DFT results

rhombohedral CdCN$_2$ (R$\bar{3}$m, #166) was studied in HSE03, where its calculated bandgap energy equals 3.38 eV.

Within TPSS, CsAlAsH (P3m1) is found to have an electron effective mass m* of 0.20 mₑ.

orthorhombic MnNi$_5$ (Amm2, #38) was studied in HSE06, where its magnetic moment per atom equals 1.33 Bohr magnetons per atom.

Within r²SCAN+D3(BJ), VSe2 (P-3m1) (remark: not the ground state; doubtful) is found to have an average DOS within approximately ±0.4 eV of the Fermi level of 0.644 states/eV per atom.

Within HSE06, hexagonal Hf$_3$Zr$_3$MnInBi (P$\bar{6}$, #174) (m/n superlattice, m = 1, n = 1) is found to have an average DOS within approximately ±0.4 eV of the Fermi level of 0.687 states/eV per atom.

Within MACE-MPA-0 (machine-learned potential), orthorhombic ZrTiTa$_2$Co$_2$ (Cmme, #67) (m/n superlattice, m = 2, n = 2) is found to have a G$_{Hill}$ of 47.51 GPa, a Hill-averaged Young's modulus of 130.7 GPa, a Poisson's ratio (Hill) of 0.376, an isotropic aggregate V$_P$ of 4.710 km/s, a transverse wave speed c$_T$ in a polycrystalline solid of 2.103 km/s and a θ$_D$ from elastic constants of 280.6 K.

Within r2SCAN, inverse Heusler Mn$_2$CoGe (F$\bar{4}$3m, #216) (remark: doubtful: the run may have ended in a false, metastable or unconverged electronic or spin state) is found to have a mean atomic volume of 13.2 Å^3/atom.

Within r2SCAN, HfZrGe2 (Pmc21) (2 + 2 superlattice) is found to have a mean atomic volume of 18.5 Å^3/atom.

Within r2SCAN, D03 Fe$_3$Ge (remark: doubtful: it includes the strain energy of another functional's geometry) is found to have an E$_f$ of 0.00 eV per atom.

Within r2SCAN, tetragonal Zr$_2$Ta$_2$FeCo (P422, #89) (m/n superlattice, m = 2, n = 2) is found to have a crystal density of 10.87 g/cc, an avg. NN distance r$_{NN}$ of 2.607 Å, an a of 6.139 Å, a c-axis length of 10.69 Å, a mean nearest-neighbour (NN) distance of tantalum for a coordination number of 15 of 3.022 Å and a mean nearest-neighbour (NN) distance of zirconium for a coordination number of 15 of 3.111 Å.

Within PBEsol, tetragonal CeSnO$_4$ (P4/nmm, #129) (m/n superlattice, m = 2, n = 2) is found to have an electron effective mass m* of 0.29 mₑ.

Within HSE03, orthorhombic Ga$_2$AsP (Pca2$_1$, #29) (m/n superlattice, m = 2, n = 2) is found to have a harmonic mean of the directional hole effective masses of 0.219 mₑ.

Within HSEsol, orthorhombic MgAsP (I2$_1$2$_1$2$_1$, #24) (m/n superlattice, m = 1, n = 1) is found to have an electron effective mass m* of 0.19 mₑ.

Within r2SCAN, La2NiPtCu4 (Pc) (2 + 2 superlattice) is found to have an E$_f$ of -0.37 eV per atom.

Within LDA, NaCl-type HgSe is found to have an average DOS within approximately ±0.4 eV of the Fermi level of 0.436 states/eV per atom.

tetragonal NbTiWCo (P4mm, #99) was studied in PBEsol, where its mean atomic volume equals 14.7 Å^3/atom.

tetragonal PdPtSi (P4/nmm, #129) was studied in AM05, where its average DOS within approximately ±0.4 eV of the Fermi level equals 0.224 states/eV per atom.

tetragonal CaYSe$_2$ (P4/mmm, #123) was studied in MACE-MPA-0 (machine-learned potential), where its elastic stiffness c44 equals 28.54 GPa, its Poisson's ratio (Hill) equals 0.240, its isotropic aggregate V$_P$ equals 4.877 km/s, its transverse wave speed c$_T$ in a polycrystalline solid equals 2.851 km/s and its θ$_D$ from elastic constants equals 322.3 K.

Within r2SCAN, triclinic Li$_2$AgAuP$_4$ (P1, #1) (m/n superlattice, m = 1, n = 1) is found to have an electron effective mass m* of 0.43 mₑ.

Within PBEsol, triclinic Cu$_2$InAlS$_2$TeSe (P1, #1) (m/n superlattice, m = 3, n = 3) is found to have an E$_f$ of -0.50 eV per atom.

tetragonal Ta$_4$CuGa (I422, #97) was studied in r2SCAN, where its E$_f$ equals -0.14 eV per atom.

Within PBEsol, Sc4SbAsS2 (R-3m) (1 + 1 superlattice) is found to have an average DOS within approximately ±0.4 eV of the Fermi level of 0.427 states/eV per atom, a G$_{Hill}$ of 57.03 GPa, a Hill-averaged Young's modulus of 142.1 GPa, an elastic stiffness c11 of 159.7 GPa, an elastic stiffness c12 of 45.47 GPa and an elastic stiffness c13 of 69.30 GPa.

Within PBEsol+D3, Ag2AlGaO4 (P-3m1) (1 + 1 superlattice) is found to have a mean atomic volume of 11.4 Å^3/atom.

Within revTPSS, tetragonal SrMgCu$_2$ (P4/mmm, #123) is found to have an average DOS within approximately ±0.4 eV of the Fermi level of 0.448 states/eV per atom.

Within PET-OMat-S (machine-learned potential), rhombohedral Mg$_4$RhNiAuAg (R$\bar{3}$m, #166) (m/n superlattice, m = 2, n = 2) is found to have a bulk modulus K of 85 GPa.

monoclinic CaPbCu$_4$O$_6$ (P2$_1$/m, #11) (m/n superlattice, m = 2, n = 2) was studied in r2SCAN, where its calculated bandgap energy equals 0.00 eV.

monoclinic PdCuTe$_2$Se$_2$ (P2/m, #10) (m/n superlattice, m = 1, n = 1) was studied in PBEsol, where its mean atomic volume equals 21.1 Å^3/atom.

Within BEEF-vdW, Nb3Ta2Mo2 (R-3m) is found to have a mean atomic volume of 17.5 Å^3/atom.

An isolated sheet of WSTe (bilayer, parallel stacking, S over Te) was studied in r²SCAN+D3(BJ), where its interlayer binding energy of the bilayer equals 0.308 J m⁻².

rhombohedral Hf$_3$N (R$\bar{3}$c, #167) was studied in SevenNet-l3i5 (machine-learned potential), where its bulk modulus K equals 136 GPa.

orthorhombic InAu$_2$Sb (Amm2, #38) was studied in PET-OMAD-S (machine-learned potential), where its mean atomic volume equals 21.2 Å^3/atom.

Within r2SCAN, Mg2LiY (P4/mmm) (1 + 1 superlattice) is found to have a crystal density of 2.466 g/cc, an avg. NN distance r$_{NN}$ of 3.088 Å, an a of 3.542 Å, a c-axis length of 7.753 Å, a mean nearest-neighbour (NN) distance of yttrium for a coordination number of 8 of 3.349 Å and a mean nearest-neighbour (NN) distance of lithium for a coordination number of 8 of 3.001 Å.